First-principles data

formula	space group	case	functional	remark	result
ordered Cd0.2Zn0.8O(100) surface	#82	3.7 Å slab	HSE03	-	ionization potential 6.90 eV
ordered Cd0.4Zn0.6S	#5	-	HSE06	-	lattice constant a 12.47 Å; lattice constant b 5.614 Å; lattice constant c 8.824 Å; density 4.388 g/cm³; mean distance to the nearest neighbour 2.391 Å; β of the conventional cell 134.6 °
LaAuCu2(11-20) surface	#160	8.6 Å slab	optPBE-vdW	doubtful: it includes the strain energy of another functional's geometry	surface energy 1.06 J/m2
TaWSSe3	#164	phosphorus dopant on a selenium site (site 2 of 3), sublattice concentration 1/18	optB88-vdW	-	density of states within about 0.4 eV of the Fermi level 0.339 states/eV per atom